{"compound": "β-silicon nitride", "system": "Ta interstitial defect, charge +1, spin 1, about S6 symmetry, nucleus: N with 3 Si at 1.71 to 1.73 Å, 4.46 Å from the atom with the most spin, mean of 6 alike", "method": "HSE", "isotropic part of the nitrogen-14 hyperfine tensor [MHz]": 0.53, "nitrogen-14 anisotropic hyperfine parameter (A∥ − a)/2 [MHz]": 0.10, "¹⁴N nuclear quadrupole coupling constant [MHz]": -2.42, "η_EFG": 0.05, "integrated spin magnetization in the atom's Voronoi volume [electrons]": 0.002, "p-projected spin magnetization within the atom's PAW sphere [electrons]": 0.001}
{"compound": "2H-aluminum nitride", "system": "native Al interstitial, charge +2, spin 1/2, about C3v symmetry, nucleus: N with 4 Al at 1.88 to 1.90 Å, 2.71 Å from the atom with the most spin, mean of 3 alike", "method": "DD-PBE0 on HSE06 geometries", "remark": "this charge is never the stable one", "isotropic part of the nitrogen-14 hyperfine tensor [MHz]": 31.4, "nitrogen-14 anisotropic hyperfine parameter (A∥ − a)/2 [MHz]": 3.75, "integrated spin magnetization in the atom's Voronoi volume [electrons]": 0.085}
{"compound": "hexagonal gallium nitride", "system": "N-on-Ga antisite defect, charge -1, spin 1/2, about Cs symmetry, nucleus: N with 2 N at 1.46 Å, part of the defect and with the most spin", "method": "HSE", "isotropic part of the nitrogen-14 hyperfine tensor [MHz]": 45.9, "nitrogen-14 anisotropic hyperfine parameter (A∥ − a)/2 [MHz]": 40.6, "¹⁴N nuclear quadrupole coupling constant [MHz]": 4.56, "η_EFG": 0.35, "integrated spin magnetization in the atom's Voronoi volume [electrons]": 0.693, "s-projected spin magnetization within the atom's PAW sphere [electrons]": 0.025}
{"compound": "sinoite (disilicon dinitride oxide)", "system": "F–H complex (F_O–H_i), charge -1, spin 1/2, about Cs symmetry, nucleus: N with 3 Si at 1.71 to 1.81 Å, 1.81 Å from the atom with the most spin, mean of 2 alike", "method": "PBEsol on HSE06 geometries", "remark": "this charge is never the stable one", "isotropic part of the nitrogen-14 hyperfine tensor [MHz]": 5.01, "nitrogen-14 anisotropic hyperfine parameter (A∥ − a)/2 [MHz]": 1.09, "¹⁴N nuclear quadrupole coupling constant [MHz]": -2.18, "integrated spin magnetization in the atom's Voronoi volume [electrons]": 0.028}